Computed values

Compound  Space group  Theory  me* [m_e]
ZnCdSn₃O₈ (zinc cadmium tin oxide)  Cm, monoclinic  HISS  0.30
MgGa₂S₃Te  P1, triclinic  PBEsol+D3(BJ)  0.23